Cu₈HfTa₇O₂₄ (P2, monoclinic)
functional: r²SCAN
remark: the magnetic order is undecided
total magnetic moment per atom: 0.0 Bohr magnetons per atom

Hf2AuB3 (Cmcm)
functional: r²SCAN
total magnetic moment per atom: 0.0 Bohr magnetons per atom

Sr₂SiO₄ (Pnma, orthorhombic)
functional: HSE
total magnetic moment per atom: 0.0 Bohr magnetons per atom

Bi₂Mg₇O₁₀ (P2₁, monoclinic)
functional: r2SCAN+U
total magnetic moment per atom: 0.0 Bohr magnetons per atom

PbZnF6 (R-3)
functional: r2SCAN+rVV10
total magnetic moment per atom: 0.0 Bohr magnetons per atom

Pt₂OS (P4̄m2, tetragonal)
functional: HSEsol
total magnetic moment per atom: 0.0 Bohr magnetons per atom

Fe₁₃Si₃ (Pm3̄m, cubic)
functional: r²SCAN
total magnetic moment per atom: 1.9 Bohr magnetons per atom

Ni₂CoO₆ (Pnnm, orthorhombic)
functional: r²SCAN
total magnetic moment per atom: 0.1 Bohr magnetons per atom

W₂TeSe₃ (P3m1, trigonal)
functional: r2SCAN+rVV10
total magnetic moment per atom: 0.0 Bohr magnetons per atom

CuNiS₄ (P2₁/c, monoclinic)
functional: r²SCAN
total magnetic moment per atom: 0.0 Bohr magnetons per atom

KTl3V2O7 (P3)
functional: r²SCAN
total magnetic moment per atom: 0.0 Bohr magnetons per atom

Rb₈PtTe₃ (Pm3̄m, cubic)
functional: HSE06+D3
total magnetic moment per atom: 0.0 Bohr magnetons per atom

ScAlP₂ (P3m1, trigonal)
functional: r²SCAN
total magnetic moment per atom: 0.0 Bohr magnetons per atom

Ca₆C₃₂F₇ (R3, rhombohedral)
functional: r²SCAN
total magnetic moment per atom: 0.0 Bohr magnetons per atom

SnS₂ (Pnma, orthorhombic)
functional: r2SCAN+rVV10
total magnetic moment per atom: 0.0 Bohr magnetons per atom

Ba₂Zr₁₁ZnAl₂Bi₂ (I4/mmm, tetragonal)
functional: r²SCAN
total magnetic moment per atom: 0.0 Bohr magnetons per atom

Ni₇O₈ (Cmmm, orthorhombic)
functional: HSE
total magnetic moment per atom: 0.0 Bohr magnetons per atom

K₂PtC₂ (P3̄m1, trigonal)
functional: r²SCAN
total magnetic moment per atom: 0.0 Bohr magnetons per atom

HfZr₂ (Cmcm, orthorhombic)
functional: r²SCAN
total magnetic moment per atom: 0.0 Bohr magnetons per atom

CuPS₃ (P4₂/mnm, tetragonal)
functional: r2SCAN+rVV10
total magnetic moment per atom: 0.0 Bohr magnetons per atom

Hf4Ni2O (Fd-3m)
functional: r²SCAN
total magnetic moment per atom: 0.0 Bohr magnetons per atom

Sc₃Hf₄NbN₈ (P4/mmm, tetragonal)
functional: r²SCAN
total magnetic moment per atom: 0.0 Bohr magnetons per atom

ZrCoNiGaAl₄ (I4mm, tetragonal)
functional: r²SCAN
remark: the magnetic order is undecided
total magnetic moment per atom: 0.0 Bohr magnetons per atom

LaCu₃ (Immm, orthorhombic)
functional: r2SCAN+rVV10
total magnetic moment per atom: 0.0 Bohr magnetons per atom

SrY₃Ge₄ (Pmmn, orthorhombic)
functional: r²SCAN
total magnetic moment per atom: 0.0 Bohr magnetons per atom

PbZrI₆ (P3̄1c, trigonal)
functional: r2SCAN+rVV10
total magnetic moment per atom: 0.0 Bohr magnetons per atom

MgScCrS4 (Imma)
functional: r²SCAN
total magnetic moment per atom: 0.0 Bohr magnetons per atom

YFe₂O₅ (Pbam, orthorhombic)
functional: r2SCAN+U
total magnetic moment per atom: 0.0 Bohr magnetons per atom

TiMo₂Au (P4/nmm, tetragonal)
functional: r²SCAN
total magnetic moment per atom: 0.0 Bohr magnetons per atom

RbSr₃Cu₁₁CoO₁₆ (Cm, monoclinic)
functional: HSE
total magnetic moment per atom: 0.2 Bohr magnetons per atom

Ca₂AuN (R3̄m, rhombohedral)
functional: r²SCAN
total magnetic moment per atom: 0.0 Bohr magnetons per atom

CaIr₂C (P4/mmm, tetragonal)
functional: r²SCAN
total magnetic moment per atom: 0.0 Bohr magnetons per atom